{"compound": "a-HfO2 with a surface OH coverage of 6.7 per nm²", "system": "reaction GaCl3 → GaCl2* + Cl*, 1.19 nm² supercell", "method": "r2SCAN+rVV10", "remark": "one patch of a glass that a learned potential made; other bonds change too", "newly formed Ga-O bond length in the product [Å]": 1.86, "newly formed Cl-Hf bond length in the product [Å]": 2.52}